Task: estimate the PET-OMAD-S (machine-learned potential) result for trigonal As2Ga2InN [P3m1].
Answer: E_f 0.0 eV per atom